Calculations on the reaction Si-O + H2S → Si-SH + H-O of one molecule with one Si-O bond in BPSG oxide with atomic ratios B/Si = 3/14 and P/Si = 2/14 (simulation cell Si28B6P4O75) (single typical site: bond length 1.62 Å, Si under attack with 4 O neighbors, departing O with 2 Si neighbors and a bond angle of 136°) with transition-state theory on r2SCAN+rVV10 (remark: not checked against measurements; the glass is a bond-switching model; no tunnelling or back reaction) yield a log10 of the prefactor in s⁻¹ (including the zero-point term, 900 °C) of 12.6.